When tetragonal CsLi₂Cl₃ [P4̄m2] is calculated with r2SCAN meta-GGA, the E_f is -2.1 eV/atom.